Simulation summary

Crystal; Space group; System; Method; Remark; Result
ZrMgSb2; P-3m1; (10-10)-oriented surface, film 3.5 angstroms in thickness; r2SCAN; -; density of states within about 0.2 eV of the Fermi energy 0.447 states/eV per atom
Cr4Mo; I4/m; (1 0 0)-oriented surface, film 16.1 angstroms in thickness; r2SCAN+rVV10; -; density of states within about 0.2 eV of the Fermi energy 0.785 states/eV per atom
La2YNi; P4mm; (110) surface, 9.8 Å film; PBEsol; doubtful; density of states within about 0.2 eV of the Fermi energy 1.131 states/eV per atom
Cu2Pd3V; P4/mmm; (1 0 1)-oriented surface, film 13.2 angstroms in thickness; r2SCAN+SOC; -; density of states within about 0.2 eV of the Fermi energy 0.698 states/eV per atom
Pd8SbSe2; C2/m; (1 1 0)-oriented surface, film 7.7 angstroms in thickness; r2SCAN+SOC; -; density of states within about 0.2 eV of the Fermi energy 0.530 states/eV per atom
BaSrPtGe; R3m; (11-20) surface, 4.4 Å film; HSE06; doubtful; density of states within about 0.2 eV of the Fermi energy 0.728 states/eV per atom
ordered Hf0.5Ti0.5Si2; F222; (1 1 0)-oriented surface, film 6.3 angstroms in thickness; PBEsol; -; density of states within about 0.2 eV of the Fermi energy 0.561 states/eV per atom
La2InGe; Amm2; (010) surface, 6.9 Å film; HSEsol; doubtful: the cell's symmetry or starting geometry may have kept it from a lower structure; density of states within about 0.2 eV of the Fermi energy 1.147 states/eV per atom
Mn2AuC; R-3m; (11-20) surface, 8.6 Å film; WC; -; "density of states within about 0.2 eV of the Fermi energy 0.606 states/eV per atom; spin polarisation near the Fermi level -27.24 %; largest atomic spin magnetic moment 3.035 μ_B"
ZnCaBa; P4/nmm; (1 1 0)-oriented surface, film 8.1 angstroms in thickness; r2SCAN; -; density of states within about 0.2 eV of the Fermi energy 1.005 states/eV per atom
RhCaSi; P4/nmm; -; HISS; -; density of states within about 0.2 eV of the Fermi energy 0.343 states/eV per atom
Pt6IrFe; I4/mmm; (1 0 0)-oriented surface, film 3.9 angstroms in thickness; HSE06; -; "density of states within about 0.2 eV of the Fermi energy 0.559 states/eV per atom; spin polarisation near the Fermi level -6.51 %"
Ti2Zr2CN3; R3m; (11-20)-oriented surface, film 4.7 angstroms in thickness; r2SCAN; -; density of states within about 0.2 eV of the Fermi energy 0.367 states/eV per atom
ReMo2SSe5; Cm; two-dimensional (2D) nanosheet, layer count 1; HSE06+D3(BJ); doubtful: the average over energy may be far from the value at the Fermi level itself, and can even change the other way; density of states within about 0.2 eV of the Fermi energy 0.530 states/eV per atom
Sn5Ag; Cmmm; -; PBEsol; doubtful: it relaxed to a cell whose proportions differ from the given one's by over 8%; density of states within about 0.2 eV of the Fermi energy 0.487 states/eV per atom
ScIrCoIn; F-43m; (110) surface, 6.7 Å film; vdW-DF; -; density of states within about 0.2 eV of the Fermi energy 0.733 states/eV per atom
Ni4Au2Sn7; C2/m; (100) surface, 13.2 Å film; optPBE-vdW; -; density of states within about 0.2 eV of the Fermi energy 0.470 states/eV per atom
InNb2Ti2; -; (010) slab, around 11 Å in thickness, indices relative to the ordered structure's axes, outermost In exchanged for Ga; HSE06; doubtful: the cells may be in different spin or electronic states, so their differences needn't come from the stated change; density of states within about 0.2 eV of the Fermi energy 0.503 states/eV per atom
Ru6Al5P; Immm; (001) surface, 6.3 Å film; PBEsol; -; density of states within about 0.2 eV of the Fermi energy 0.971 states/eV per atom
Al2CuPtRu2; Cmmm; -; HISS+SOC; -; density of states within about 0.2 eV of the Fermi energy 0.458 states/eV per atom
IrGaGe2; Cmcm; -; HSE06; -; density of states within about 0.2 eV of the Fermi energy 0.162 states/eV per atom
NiMg2Si; P6_3/mmc; (11-20)-oriented surface, film 8.2 angstroms in thickness; r2SCAN; -; density of states within about 0.2 eV of the Fermi energy 0.237 states/eV per atom
BiPdAs; P2_13; (0 0 1)-oriented surface, film 9.5 angstroms in thickness; PBEsol; -; density of states within about 0.2 eV of the Fermi energy 0.453 states/eV per atom
Ca3Mg4La; P4/mmm; (110) surface, 11.1 Å film; HSE06; -; density of states within about 0.2 eV of the Fermi energy 0.781 states/eV per atom